NaCu₃TiS₄ [P-43m, #215] by r²SCAN => electronic dielectric permittivity ε_el (r2SCAN meta-GGA) 5.79
BaCo2Sb2 [I4/mmm] by r2SCAN+rVV10 => largest local moment 1.09 μB, magnetization 0.21 T, Fermi-level spin polarization magnitude 2 %, lowest energy among non-FM spin configurations, referenced to FM 11 meV per magnetic atom